C1 Si1 [P6₃mc, hexagonal], copper on the silicon sublattice at the Si core of a basal 90° Shockley partial, 4H polytype, Burgers vector 1/3⟨1-100⟩, line along ⟨11-20⟩, glide plane (0001), core structure: glide set, with the double-period reconstruction, one defect per 12.3 Å of line | HSE06 on r²SCAN geometries (remark: the same calculation in r2SCAN missed its lab check in Si; the clean core has a lower form, which was corrected for) | binding energy to the dislocation (positive if they attract, Fermi level 0.6 eV above the valence band) 3.59 eV | binding energy to the dislocation (positive if they attract, Fermi level 2.91 eV above the valence band) 1.58 eV
gaseous RhI, name: rhodium monoiodide | B2GP-PLYP-D3(BJ)//ωB97X-D3(BJ) (remark: not checked against measurements; includes a large, rough spin-orbit shift; a ground state's spin is unsure) | adiabatic ionization energy 8.29 eV
the gas-phase ion-pair formation e⁻ + WCl3(NH2) → WCl2(NH2)⁺ + Cl⁻ + e⁻ | PBE0-D3(BJ)//ωB97X-D3(BJ) (remark: not checked against measurements; a ground state's spin is unsure) | thermochemical threshold energy at 0 K 7.88 eV
Al1 Ru1 [Pm3̄m, cubic], Co_Al at the (110) APB, R = 1/2[11̄1], after in-plane sliding away from the ideal structure | PBEsol on r²SCAN geometries (remark: not checked against measurements; this method finds another magnetic state) | segregation energy (on the site nearest the fault plane, negative if bound) -0.263 eV
clean Si0.5Ge0.5(001)-2×1, band of the rock of GeH3 bonded to Si (mixed with the motion of the slab's own bonds; 2 modes per cell) at the reacting site after the step GeH4(g) → GeH3* + H* (at the two atoms of one dimer (bare Si and bare Si)), 2.5 nm² surface cell | GGA-PBEsol (remark: not checked against measurements; the product may have lower forms; rough, from few k-points) | infrared intensity (per cell, summed over both in-plane directions) 45 km/mol
H₂ adsorbed on Ru(0001) bearing a monolayer H overlayer in fcc hollows, molecular adsorption, coverage 0.99 nm⁻² | r²SCAN+rVV10 (remark: not checked against measurements) | adsorption energy (negative if bound) -0.04 eV
La-doped wurtzite AlN (8.33% of cations replaced), dopants in full columns along [0001], Al₄₄La₄N₄₈ supercell, zero stress | HSE (remark: the same calculation in r2SCAN+rVV10 missed its lab check) | electromechanical coupling kt² 3.1 %
Mg3FeAl9Si5 [P-62m], r2SCAN structure | HSE06 + Boltzmann transport with a constant mean free path (remark: not checked against measurements) | transverse orbital magnetoresistance Δρ/ρ (averaged over three axes, with field times mean free path at 100 T nm) 2.0 % | transverse orbital magnetoresistance Δρ/ρ (averaged over three axes, with field times mean free path at 1000 T nm) 69 % | longitudinal orbital magnetoresistance Δρ/ρ (averaged over three axes, with field times mean free path at 100 T nm) 1.1 % | longitudinal orbital magnetoresistance Δρ/ρ (averaged over three axes, with field times mean free path at 1000 T nm) 21 %
free-standing (001) slab of tetragonal (P42/nmc) HfO₂ with 6 cation layers, hkl in the 3.6 × 3.6 × 5.2 Å cell setting, 1×2 surface supercell, pristine surfaces | r²SCAN on r²SCAN+rVV10 geometries (remark: not checked against measurements; it may have no barrier to the lower form; only metastable) | surface energy (mean of both faces) 1.49 J/m² | energy relative to the bulk monoclinic (P21/c) phase 540.5 meV per cation | magnitude of the difference between its faces' vacuum levels 0.00 eV
amorphous InGaZnO4 of low density (5.53 g/cm³), O atom (bonded to 1 In, 1 Ga and 1 Zn; 2.99 Å from the defect) at interstitial H (charge -1; as a hydroxyl; nearest metals Zn at 2.5 Å, Ga at 2.6 Å, In at 2.7 Å, Zn at 2.8 Å and Ga at 3.0 Å) | HSE06 on r²SCAN geometries (remark: such values missed their lab check; a learned potential made the glass; the structure isn't a minimum in HSE06; metals trap two of the electrons, and in HSE06 such forms are almost never as stable as charge +1; includes a lasting rearrangement of the glass) | quadrupole coupling C_Q of ¹⁷O 4.53 MHz
NaCl-type Al₀.₇₅Sc₀.₂₅N with zinc substituting for 2.08% of the cations and oxygen for 2.08% of the anions, σ = 0, single SQS configuration, Al₃₅Sc₁₂ZnN₄₇O | r²SCAN+rVV10 (remark: this method missed its lab check) | energy relative to the wurtzite phase 165.7 meV per formula unit
5-atom W cluster on bare Ta-terminated θ-TaN(0001), lowest-energy structure found, unreacted with the surface | RPBE (remark: the same calculation in r2SCAN+rVV10 missed its lab check; a larger cell may hold a lower, longer shape) | binding energy per atom against isolated adatoms (positive if bound) 0.59 eV | energy to detach one atom as an isolated adatom 0.37 eV | energy per atom relative to the bulk metal 1.07 eV | binding energy per atom against free atoms (positive if bound) 6.58 eV | energy to split into adsorbed clusters of 3 and 2 atoms 0.71 eV
gaseous ZrBr4, name: zirconium tetrabromide | ωB97X-D3(BJ) | Zr-Br distance (center to ligand) 2.452 Å | smallest Br-Zr-Br angle 109 degrees | largest Br-Zr-Br angle 110 degrees
Br-substituted β-Ga₂O₃(010) (rearranged, initially clean, 5.1 O replaced per nm², 2 Br per replaced O), reaction O(surface) + Br2(g) → 2 Br(surface) + 1/2 O2(g), 1.37 nm² supercell | HSE06//r²SCAN+rVV10 (remark: not checked against measurements; a rebuilt layer, which a real surface needn't reach) | mean reaction energy (from zero up to this coverage) -0.19 eV
zinc-blende InP [F-43m], Te on P's site, charge +1, no free-carrier scattering, 1e20 defects/cm³ | HSE06 (partly with r²SCAN force constants) + T-matrix and Boltzmann transport (remark: the same calculation in r2SCAN missed its lab check on dopants that give free carriers) | mean phonon-defect scattering rate from the mass change alone (0.5 THz) 0.034 ns⁻¹ | mean phonon-defect scattering rate from the mass change alone (1 THz) 0.85 ns⁻¹ | mean phonon-defect scattering rate from the mass change alone (1.5 THz) 12 ns⁻¹ | mean phonon-defect scattering rate from the mass change alone (2 THz) 21 ns⁻¹ | mean phonon-defect scattering rate from the mass change alone (3 THz) 8.4 ns⁻¹
Mo [Im-3m], free-standing 0.63 nm thick (100) film, 4 atomic layers | RPBE on rescaled r²SCAN geometries (remark: not checked against measurements) | excess energy over the bulk crystal (0 K) 0.942 eV/atom | excess energy per nominal surface area (0 K) 3.00 J/m²
the gas-phase dissociative electron attachment e⁻ + Ga(acac)3 → Ga(acac)2 + acac⁻, acac: acetylacetonato | B2GP-PLYP-D3(BJ)//ωB97X-D3(BJ) (remark: not checked against measurements) | thermochemical threshold energy at 0 K 1.63 eV
B-Ta2O5 [C2/c], Re on Ta's site | r²SCAN | distance from the Re atom to its nearest neighbour, O (charge -3) 1.97 Å | displacement of the Re atom from the lattice site (charge -3) 0.33 Å
diamond cubic Si, Zn on a lattice site paired with a vacancy (Zn_Si–V_Si), total magnetic moment 0 μB for q = 0 and 1 μB for q = -1 | r²SCAN + one-dimensional multiphonon theory with HSE06 coupling (remark: it has rearranged away from the named sites; the carrier changes its orbital on the way; from an extrapolated curve; other routes probably dominate; such values missed their lab check badly, and real capture can be far faster) | direct multiphonon capture cross-section at 300 K (electron capture at charge 0) 3.5e-20 cm²
product complex (PC) for the ligand exchange SiF₄(g) + Al(C₂H₅)₃(g) → SiF₃CH₂CH₃(g) + Al(C₂H₅)₂F(g), total electron spin 0 | PBE0-D3(BJ)//ωB97X-D3(BJ) (remark: not checked against measurements) | enthalpy at 298 K relative to the separated reactants -119.9 kJ/mol
perovskite-type SrTiO₃/BaZrO₃ superlattice with (001) interfaces, 3 and 1 cation planes in turn, stress-free, space group Pc, pseudocubic axes a ≤ b | GGA-PBEsol (remark: the same calculation in r2SCAN+rVV10 missed its lab check; the cell is polar, so this may be a frozen ferroelectric's response; omits the quantum motion that keeps real SrTiO3 non-polar) | soft-mode frequency along a 131 cm-1 | soft-mode frequency along b 131 cm-1 | soft-mode frequency along c 149 cm-1 | soft-mode share of the ionic permittivity along a 0.11 | soft-mode share of the ionic permittivity along b 0.11 | soft-mode share of the ionic permittivity along c 0.33
β-Si₃N₄ [P6₃/m, hexagonal], Ti substituting for Si paired with a N monovacancy (Ti_Si–V_N), charge 0, spin 1/2, on the N site with 3 Si at a mean 1.73 Å, about Cs symmetry, nucleus: Si with 4 N at 1.70 to 1.75 Å, 2.96 Å from the atom with the most spin, mean of 2 alike | DD-PBE0 on HSE06 geometries | net spin on the atom (in its Voronoi cell) 0.003 electrons
aqueous cleavage of the B-N bond of B(OH)2-NHBH2 (a cluster model of boron nitride) by F⁻, 3 additional explicit water molecules, 1 M etchant, associative mechanism | ωB97M-V/C-PCM//B3LYP-D4 (remark: this method missed its lab check; the change with temperature is unreliable) | log10 of the Eyring rate per bond in s⁻¹ (80 °C, 1 mol/L of etchant) -5.3
manganese at the coincidence-lattice interface of ruthenium (0001) with the titanium-terminated (111) face of TiN, solute coverage 1 atom per 1.01 nm², 16:13 coincidence cell, 13.9° rotation, TiN strained 0.3% and 0.3% | r²SCAN (remark: not checked against measurements; an idealized interface, with no sites tried inside the TiN; the conductor would break within itself first) | free-surface segregation energy from a substitutional site in bulk Ru (negative if bound) (solute on the Ru fracture surface) -0.70 eV
a free-standing (101) film of 10 cation layers cut from polar orthorhombic (Pca21) ZrO2, polar axis c, bare, faces named by its polarization as cut | r²SCAN on r²SCAN+rVV10 geometries (remark: not checked against measurements; the film left that phase as it relaxed, and what it became depends on the search) | excess energy per surface area (mean of both faces, relative to the crystal) 1.679 J/m² | energy relative to the bulk monoclinic (P21/c) phase 438.6 meV per cation | vacuum level at the polarization's positive face minus that at its negative face 0.00 eV
Al₂SiO₅ on (0001)-oriented GaN, model's 60 Ga atoms bonded to four N in the GaN in a stack | PBEsol on HSE06 geometries (remark: atoms' shifts narrowly missed their lab check; one small model of the interface) | mean initial-state Ga 2p binding-energy shift (relative to the mean line inside the GaN) 0.01 eV | lowest initial-state Ga 2p binding-energy shift (relative to the mean line inside the GaN) -0.27 eV | highest initial-state Ga 2p binding-energy shift (relative to the mean line inside the GaN) 0.39 eV
dissociation of TiF₄* into TiF₃* and F* on the Si-terminated C54 TiSi₂(111) surface precovered with 17.6 Ti atoms/nm², supercell area of 1.36 nm² | harmonic transition-state theory on optB88-vdW//rev-vdW-DF2 (remark: the same calculation in rev-vdW-DF2 missed its lab check on clean surfaces' barriers; the saddle has no imaginary mode on a rigid slab; may be too fast, as any rise to the separated fragments isn't counted) | log10 of the reaction probability per collision from the gas (300 °C) 0.0
Al3 Sc1 [Pm3̄m, cubic], unsupported 1.18-nm-thick nanosheet with (111) faces, made, 5 ML, T = 300 K, I ∥ [12̄1] | PBEsol on rescaled r²SCAN geometries (remark: not checked against measurements) | ballistic conductance per width (Fermi level shifted by -0.2 eV) 6.50 G₀/nm | ballistic conductance per width (Fermi level shifted by -0.1 eV) 5.14 G₀/nm | ballistic conductance per width (Fermi level shifted by +0.1 eV) 5.94 G₀/nm | ballistic conductance per width (Fermi level shifted by +0.2 eV) 6.38 G₀/nm
undoped tetragonal ZrO₂ (P42/nmc) with charge-uncompensated vacancies on 3.12% of O sites, Zr₃₂O₆₂ supercell, zero stress | HSE06 on r²SCAN+rVV10 geometries (remark: not checked against measurements) | computed band gap (counting any defect levels) 1.90 eV
rhombohedral BaTiO₃ [R3m, rhombohedral], interstitial Cl (Clᵢ) | r²SCAN (remark: a lower state may be missing; the guest may have taken a host atom's site; the spin is unsure) | unpaired electrons (charge +1) 0.0 | unpaired electrons (charge -1) 0.0
the aqueous cleavage of the Si-O bond of Si(OH)3-OH by HCl, 3 further explicit waters, etchant at 1 mol/L, its parts already together, associative path | ωB97M-V/SMD//B3LYP-D4 (remark: this method missed its lab check) | gas-phase electronic part of the Gibbs energy barrier at 25 °C -51.6 kJ/mol | continuum solvation part of the Gibbs energy barrier at 25 °C 63.7 kJ/mol | zero-point part of the Gibbs energy barrier at 25 °C 10.9 kJ/mol | thermal enthalpy part of the Gibbs energy barrier at 25 °C 2.3 kJ/mol | entropic (-TΔS) part of the Gibbs energy barrier at 25 °C 46.4 kJ/mol
clean W(110), reaction HfCp(NMe2)3 → C11H22HfN3* + H* (by C-H scission; HfCp(NMe2)3 = (cyclopentadienyl)tris(dimethylamido)hafnium) at a full inhibitor layer of 1-hexyne (bound by BuCCH → C6H9* + ½ H2; 5.4 per nm²), less one molecule per cell,, 1.48 nm² supercell, gas pressure 10 Pa | transition-state theory on rev-vdW-DF2//r²SCAN+rVV10 (remark: not checked against measurements; an unconfirmed saddle; with estimated vibrations) | Arrhenius activation energy of the reaction from the adsorbed state (250 °C) 2.49 eV | log10 of the rate constant of the reaction from the adsorbed state in s⁻¹ (250 °C) -15.8 | log10 of the reaction probability per collision (250 °C) -31.0